Simulation summary

At the HSE level, interstitial W in 4H-SiC (space group P63mc) (4H polytype, charge +3, spin 1/2, about Cs symmetry, nucleus: Si with 3 C at 1.75 to 1.91 Å and 1 W at 2.25 Å, 2.25 Å from the atom with the most spin) (remark: the isotropic part lacks core polarization) shows an A_iso(²⁹Si) of 7.34 MHz and a ²⁹Si dipolar hyperfine coupling T (A∥ = a_iso + 2T) of 0.94 MHz. According to DD-PBE0 on HSE06 geometries, a pair made of a substitutional gold atom and carbon at an interstitial site in c-Si (charge -2, spin 1/2, about Cs symmetry, nucleus: Si with 1 C at 1.82 Å, 3 Si at 2.34 to 2.49 Å and 1 Au at 2.52 Å, 1.82 Å from the atom with the most spin) (remark: another electronic state than HSE06's; the isotropic part lacks core polarization) has an A_iso(²⁹Si) of 12.7 MHz and a ²⁹Si dipolar hyperfine coupling T (A∥ = a_iso + 2T) of -0.33 MHz. According to r2SCAN on HSE06 geometries, titanium at an interstitial site in beta-Si3N4 (charge 0, spin 1, about Ci symmetry, nucleus: Si with 4 N at 1.74 to 1.76 Å, 2.71 Å from the atom with the most spin, mean of 2 alike) (remark: this charge is never the stable one; the isotropic part lacks core polarization) has an A_iso(²⁹Si) of 13.7 MHz and a ²⁹Si dipolar hyperfine coupling T (A∥ = a_iso + 2T) of 1.36 MHz. According to r2SCAN on HSE06 geometries, a vacancy of O next to a vacancy of O in Si2N2O (space group Cmc21) (charge -1, spin 1/2, about Cs symmetry, nucleus: Si with 3 N at 1.76 to 1.83 Å and 1 Si at 2.44 Å, with the most spin, mean of 2 alike) (remark: the isotropic part lacks core polarization) has an A_iso(²⁹Si) of 6.05 MHz and a ²⁹Si dipolar hyperfine coupling T (A∥ = a_iso + 2T) of -10.5 MHz.